First-principles data

formula  symmetry  case  method  remark  result
zinc-blende GaAs  -  V_As–Si_Ga complex, in its lowest form at each charge  DD-r2SCAN  the pair may not be bound  (+2/0) charge transition level above the VBM 0.52 eV; shift per unit pressure of the (+2/0) defect level measured from the valence band edge, ET − EV -64 meV/GPa; pressure coefficient of EC − ε(+2/0) 178 meV/GPa
orthorhombic HfO2  Pca2_1  O_i–Ti_Hf complex, charge +1, spin 1/2, about C1 symmetry, nucleus: Ti with 8 O at 1.91 to 2.70 Å, part of the defect, 2.16 Å from the atom with the most spin  PBEsol on HSE06 geometries  this charge is never the stable one; the electron may be partly the host's own  net spin within the atom's Voronoi cell -0.008 electrons
H-covered GaN(000-1)  -  neutral Sb atom on N's site, H on three top atoms in four, 1.05 nm² cell  r2SCAN+rVV10  includes a rearrangement of the surface  mean length of the Sb atom's bonds to the host (in the top atomic layer (a covered site)) 2.73 Å; average Sb–host bond length at a threefold site of the top atomic layer 2.59 Å; mean Sb–host bond distance with Sb in the 3rd atomic layer 2.42 Å; fifth-layer mean Sb–host bond length 2.40 Å
interstitial B near the interface of HfO2/SiO2 on Si(001) (model 2)  -  0.0 Å into the amorphous SiO2 from interface 3, the second interface of SiO2 with HfO2, bonded to 2 O at charge +3, bonded to 2 Hf + 1 O at charge -1  hybrid DFT (HSE06)  one site in one model; one charge is only metastable; a lower electronic state wasn't relaxed; a little of the charge lies in the stack's own bands; has a partly filled orbital; this method missed its lab check  energy level above the valence band of silicon for a vertical change of charge state from -1 to 0 0.81 eV; Franck-Condon relaxation energy in charge state 0 after the vertical transition from -1 0.74 eV; mass-weighted displacement ΔQ between charge states 0 and -1 3.1 amu^½ Å